crystal, space group, case, method, remark, result, experimental value
Fe2As2N3Br3, P1, -, rVV10, doubtful, directionally averaged hole effective mass (harmonic mean) 1.017 m_0, -
Hf2ZrS4Se2, P-3m1, -, MGGAC, -, directionally averaged hole effective mass (harmonic mean) 0.316 m_0, -
LiBrF6, R-3m, -, TASK, -, directionally averaged hole effective mass (harmonic mean) 1.933 m_0, -
Sr2ZrPbO6, C2/m, -, GGA-PBEsol, doubtful, directionally averaged hole effective mass (harmonic mean) 2.250 m_0, -
TlAt, Fm-3m, -, HLE17, -, directionally averaged hole effective mass (harmonic mean) 0.481 m_0, -
C4H4I2HgN2, C2/c, -, LDA, doubtful: it relaxed to a cell whose proportions differ from the given one's by over 8%, directionally averaged hole effective mass (harmonic mean) 0.517 m_0, -
C14H12N2S4, P-1, at 2 GPa, rVV10, -, directionally averaged hole effective mass (harmonic mean) 4.000 m_0, -
CaHF, Pmmn, -, r²SCAN, -, directionally averaged hole effective mass (harmonic mean) 0.837 m_0; optical transition energy (median) 9.647 eV, -
LiBaAgHfS4, P-42c, -, r²SCAN, -, directionally averaged hole effective mass (harmonic mean) 0.792 m_0; optical transition energy (median) 6.010 eV, -
SiC, P3m1, "+2% uniaxial strain along [1-100], other dimensions held", GGA-PBEsol, -, directionally averaged hole effective mass (harmonic mean) 0.551 m_0; optical transition energy (median) 7.057 eV; energy relative to the unstrained structure 6.247 meV/atom; stress along the uniaxial loading direction (positive for tension) 9.618 GPa, "unstrained SiC (4H, P63mc): hole mass 1 m_e (density-of-states)"
SeO2, Pmc2_1, -2% biaxial strain in the (010) plane, rev-vdW-DF2, doubtful: it relaxed to a cell whose proportions differ from the given one's by over 8%, directionally averaged hole effective mass (harmonic mean) 2.880 m_0; optical transition energy (median) 6.272 eV; energy relative to the unstrained structure 2.952 meV/atom; average of the two in-plane principal stresses (tension taken as positive) -1.476 GPa, -
HgSe, P3_221, +0.8% uniaxial strain along [1-100], GGA-PBEsol, doubtful: two programs disagree under PBEsol, directionally averaged hole effective mass (harmonic mean) 3.080 m_0, "unstrained HgSe (zinc blende, F-43m): hole mass 0.78 m_e"
Sc2Se3, Fddd, -1.5% uniaxial strain along [001], BEEF-vdW, -, directionally averaged hole effective mass (harmonic mean) 0.322 m_0; energy relative to the unstrained structure 1.555 meV/atom; stress along the uniaxial loading direction (positive for tension) -1.302 GPa, -
CuPN2, I-42d, +0.8% biaxial strain in the (100) plane, HSE, doubtful, directionally averaged hole effective mass (harmonic mean) 1.584 m_0, -
C4H12F4O2Se2Sn2, P-1, -, SCAN+rVV10, -, directionally averaged hole effective mass (harmonic mean) 2.278 m_0, -
LiNbRhGa, F-43m, -, GGA-PBEsol, -, directionally averaged hole effective mass (harmonic mean) 0.254 m_0; shear modulus (VRH average) 82.20 GPa; modulus of elasticity (Hill average) 211.9 GPa; C11 228.3 GPa; C12 136.4 GPa, -
YZn2SbO6, R3, -, r²SCAN, doubtful, directionally averaged hole effective mass (harmonic mean) 4.085 m_0, -
PtSeBr, C2/m, -, r2SCAN+rVV10, doubtful, directionally averaged hole effective mass (harmonic mean) 1.546 m_0, -
Sr2LiO2I, R-3m, -, MGGAC, -, directionally averaged hole effective mass (harmonic mean) 0.707 m_0, -
Al4B3P3As4, R3m, -, GGA-PBEsol, -, directionally averaged hole effective mass (harmonic mean) 0.277 m_0, -
Ga2Se2S, Cm, on the lattice of Sb2Se2S, TASK, "doubtful: a control may not isolate what it is meant to, or may not be quite as described", directionally averaged hole effective mass (harmonic mean) 1.431 m_0, -
PbBrCl, Cmmm, on the lattice of CaBrCl, GLLB-SC, -, directionally averaged hole effective mass (harmonic mean) 0.819 m_0, -
Li3PSe4, Pmn2_1, -0.8% biaxial strain in the (010) plane, r2SCAN+D3(BJ), -, directionally averaged hole effective mass (harmonic mean) 1.219 m_0, -
ScHI2, R3m, +3% shear strain between [1-100] and [0001], r2SCAN+D3(BJ), -, directionally averaged hole effective mass (harmonic mean) 0.998 m_0; energy relative to the unstrained structure 0.527 meV/atom; shear component of the stress tensor 0.251 GPa, -
CS14, R-3m, at 1.5 GPa, r2SCAN+D3(BJ), -, directionally averaged hole effective mass (harmonic mean) 2.489 m_0, -
Mg3Al2S5Se, R3, -, r²SCAN, -, directionally averaged hole effective mass (harmonic mean) 1.955 m_0, -
CO2-III, -, at 4 GPa, rev-vdW-DF2, -, directionally averaged hole effective mass (harmonic mean) 2.204 m_0, -
Ba2SnZr3O9, P4/mmm, -, GGA-PBEsol, doubtful, directionally averaged hole effective mass (harmonic mean) 1.680 m_0, -
ferroelectric LiTaO3, R3c, +3.38% shear strain between [0001] and [11-20], HSE, doubtful, directionally averaged hole effective mass (harmonic mean) 1.934 m_0, -
Cs2TeAt6, I4/m, on the lattice of Rb2TeAt6, GGA-PBEsol, -, directionally averaged hole effective mass (harmonic mean) 3.946 m_0, -
C12H10Cl2CdN2O4, P-1, -, rVV10, doubtful, directionally averaged hole effective mass (harmonic mean) 1.989 m_0, -
NaLiRaSnS4, I-4, -, mBJ, doubtful, directionally averaged hole effective mass (harmonic mean) 1.905 m_0, -